First-principles data

Calculations on RuWO4 [P21212, #18] with r²SCAN+U yield a compression modulus of 247 GPa.
Calculations on KNa5AlAs3 [P-1, #2] with HSE06 yield a κ_lat (a axis, 300 K, HSE06 BTE) of 0.66 W/(m·K), a κ_ph,b (300 K, HSE06 BTE) of 0.57 W/(m·K), a HSE06 lattice thermal conductivity κ_lat in the c direction at 300 K from the phonon Boltzmann equation of 0.64 W/(m·K), a κ-weighted median phonon MFP (HSE06, BTE, 300 K) of 6.3 nm, a direction-averaged LTC in the isotopically pure limit at 300 K (phonon BTE at the HSE06 level) of 0.63 W/(m·K) and a HSE06-BTE ratio of four-phonon to total scattering for heat-conducting modes at T = 300 K of 11.8 %.
With Boltzmann equation in r²SCAN+U, with Mg's mass set to 58.7, we obtain for MgNiO2 [P4/mmm, #123] (temperature: 300, mass of: Mg, mass: 58.7) (remark: without scattering by spins) a b-axis κ_L at 300 K (r2SCAN+U, phonon BTE, one element's mass altered) of 39.65 W/(m·K) and a c-axis lattice thermal conductivity at 300 K from the Boltzmann transport equation in r2SCAN+U with the atomic mass of one element modified of 35.45 W/(m·K).
Calculations on ordered PtSe0.5S0.5(110) [P-4m2, #115] with r²SCAN yield a γ_surf of 0.99 J m⁻².
Calculations on ZrBr2 [P63/mmc, #194] (carriers: holes) with a model fitted to full electron-phonon transport (PBEsol, on bands fitted to HSE06's, with spin-orbit coupling) yield a peak directionally averaged thermoelectric power factor for holes, predicted by a model fit to full matrix elements of 130 μW/(cm K²).
With r²SCAN, we obtain for La3BiS6 [Pmn21] a V/N of 25.0 A^3/atom.
With HSE06, we obtain for TlAg2InO4 [P-3m1, #164] a calculated VBM–CBM gap of 0.84 eV.
Calculations on Nb3MoN4 [P-6m2] with r²SCAN yield a compression modulus of 342 GPa.
With r²SCAN+rVV10, we obtain for LaAlN2 [I-42d] a V/N of 14.0 A^3/atom.
Calculations on Pt2InSbSe2 [P21] with r²SCAN yield a compression modulus of 112 GPa.
Calculations on Ba3GaN3 [Pnma, #62] with HSEsol yield a calculated min. direct gap of 1.92 eV, a mass density of 5.62 g/cm3 and an energy relative to competing phases of 59 meV per atom.
Calculations on LiSrSb(013) [Pnma, #62] with r²SCAN+rVV10 yield a γ_surf of 0.79 J m⁻².